1. GaAlSSe2 [Cc], (010) surface, 17.2 Å film: HSE06 ionization potential (IP) 6.58 eV
2. In2MgRu (110) [Cmcm], d_slab = 9.7 Å: HSE06 density of states within about 0.2 eV of the Fermi energy 0.477 states/eV per atom
3. O4PtSn, two-dimensional structure: r²SCAN+D3(BJ)-ATM ionization potential (IP) 7.69 eV
4. C5Si2TiW2 [P3m1], Sb atom occupying a Si lattice site (site 2 of 2), substitution level 1/8: PBEsol substitutional energy 2.57 eV
5. Ti8SiC3 [R-3m], Ta substituting for Ti (3-fold site), 1 in 16: MS-B86bl (remark: doubtful: it includes the strain energy of another functional's geometry) substitutional energy 0.38 eV
6. Al3NP2 [P6_3mc], neutral antisite Al on the P sublattice (site 2 of 2), 48 atoms/cell: PBEsol calculated energy gap between occupied and unoccupied states 0.000 eV
7. 2H-NbSe2, Mg atom occupying a Nb lattice site, substitution level 1/8: r²SCAN+D3(BJ) density of states within about 0.4 eV of the Fermi energy 0.572 states/eV per atom
8. NSc2Zn (001) [Cmcm], d_slab = 4.4 Å: HISS WF 2.81 eV
9. Ag2Cu [P4/mmm], neutral Cu vacancy, Ag-rich environment, 24 atoms per supercell: r2SCAN formation energy 0.74 eV
10. AlIr6Nb2Si3 [I4mm]: MACE-MPA-0 (machine-learned potential) transverse sound velocity v_t of the polycrystalline aggregate 2.677 km/s, Debye temperature Θ_D from the average sound velocity 370.4 K
11. C2Cr3 [R-3c]: MACE-MPA-0 (machine-learned potential) (remark: without LO-TO splitting) highest-frequency Γ mode without LO–TO splitting 585 cm-1
12. CuNi3S8 [R-3], neutral S vacancy (next to 1 Cu, 2 Ni and 1 S), 24 atoms/cell: HSE06 (remark: doubtful) total magnetic moment per cell 0.000 Bohr magnetons, highest spin moment of any atom 1.358 Bohr magnetons